Simulation summary

* Hf<sub>2</sub>S<sub>4</sub>Se<sub>2</sub>Sn [P3m1], +1.5% biaxial strain in the (0001) plane: r²SCAN+rVV10 average volume per atom 24.1 Å3/atom
* As<sub>4</sub>GaIn<sub>5</sub>N<sub>2</sub> [Cm], -1% biaxial strain in the (010) plane: DFT-PBEsol strain-induced change in total energy 1.685 meV atom⁻¹, average in-plane stress (tensile positive) -1.095 GPa
* Cu<sub>2</sub>Fe<sub>3</sub>Ir<sub>3</sub> [Cmmm], -3.6% biaxial strain in the (001) plane, other dimensions held: DFT-PBEsol average nearest-neighbour interatomic distance 2.465 Å, minimum distance from Cu to its nearest neighbors 2.494 Å, longest Cu–X distance (X = first-shell neighbor) 2.598 Å
* Sc3Zn4Si4 [Immm]: DFT-PBEsol density of states within about 0.4 eV of the Fermi energy 0.460 states/eV per atom
* Al<sub>2</sub>In<sub>2</sub>STe<sub>3</sub> [P3m1], +2% biaxial strain in the (0001) plane: r²SCANh theoretical minimum vertical band gap 1.097 eV
* Cl<sub>10</sub>H<sub>6</sub>Pb<sub>4</sub>Si<sub>4</sub> [P-1], at 4.5 GPa: r²SCAN+rVV10 average volume per atom 19.5 Å3/atom
* BaFeLaMg<sub>2</sub> [P4/mmm]: DFT-HSE06 density of states within about 0.2 eV of the Fermi energy 0.478 states/eV per atom
* Ir<sub>3</sub>NbV<sub>2</sub> [P4/mmm]: DFT-HSE06 elastic constant C<sub>33</sub> 479.1 GPa, elastic constant C<sub>44</sub> 155.7 GPa, Hill-averaged Poisson ratio 0.322, longitudinal acoustic velocity (polycrystalline average) 5.547 km/s, v<sub>t</sub> (polycrystal) 2.842 km/s, Θ<sub>D</sub> (elastic) 391.8 K